PET-OMAD-S+D3(BJ) (machine-learned potential) gives stishovite (SiO2) (P42/mnm) (at 8 GPa) a ΔH relative to Ibam of -570.3 meV per atom.